According to PET-OMAD-S (machine-learned potential), GaCuMg$_2$Te$_4$ (#121) has a Voigt–Reuss–Hill shear modulus of 15.65 GPa, a VRH-averaged elastic modulus E of 41.83 GPa, an elastic stiffness coefficient c$_{11}$ of 55.38 GPa, an elastic stiffness coefficient c$_{12}$ of 34.79 GPa, an elastic stiffness coefficient c$_{13}$ of 36.07 GPa and an elastic stiffness coefficient c$_{33}$ of 58.41 GPa.
At the rev-vdW-DF2 level, AlAuTi (#216) shows an enthalpy of formation of -0.50 eV/atom.
At the PET-OMat-S (machine-learned potential) level, LaSr$_2$AgSe$_4$ (#10) shows an incompressibility of 45 GPa.
According to hybrid DFT (HSE06), wolframite-type NiMoO4 (P2/c) (-1% biaxial strain in the (001) plane) (remark: not the ground state) has an atomic volume of 10.4 Å3/atom.
According to optB86b-vdW, ZrLaGe (#129) has an atomic volume of 25.1 Å3/atom.
At the TM level, PdTa$_3$ (#223) shows a density of states within about 0.2 eV of the Fermi energy of 1.079 states/eV per atom.
According to DFT-PBEsol, AuNiSb2 (P-3m1) has an atomic volume of 19.9 Å3/atom.
At the DFT (r2SCAN) level, ordered YHf$_{0.25}$Zr$_{0.75}$Sb (#12) shows an enthalpy of formation of -0.93 eV/atom.